First-principles data

Crystal  Space group  Method  Remark  Energy relative to the C2/c order [meV/atom]
NaSbTe2  Fdd2, #43  DFT-PBEsol  doubtful: the cells may differ in a second way, such as a distortion that only some of them made, so their differences needn't come from the stated change  -3.168